NaScF4 (space group P31) was studied in r²SCAN, where its energy separation ΔE to the next valence band equals 0.00 eV.
Sm4N2S3 (space group C2/m) was studied in r²SCAN, where its energy separation ΔE to the next valence band equals 0.71 eV.
Tl2PdI2Br2 (space group Pmm2) was studied in r2SCAN+rVV10, where its energy separation ΔE to the next valence band equals 0.21 eV.
Within r2SCAN+rVV10, CsLiB2Cl8 (space group R-3) is found to have an energy separation ΔE to the next valence band of 0.00 eV.